Simulation summary

Within RS-DDH+SOC, orthorhombic TaLaO₄ ((010)-plane biaxial strain: -3.6%) is found to have a calculated VBM–CBM gap of 5.63 eV.

Within OFR2, YSc3O8 (Cm) (+1.6% biaxial strain in the (010) plane) is found to have a calculated VBM–CBM gap of 3.45 eV.

Within DD-r2SCANH, AuBa₂As (Fm-3m) is found to have a calculated VBM–CBM gap of 0.99 eV.

Within DFT-HSE06, ZrAl (P4/mmm) is found to have a calculated VBM–CBM gap of 0.00 eV. As measured, ZrAl (Cmcm) has a band gap of 0 eV (metallic, no gap).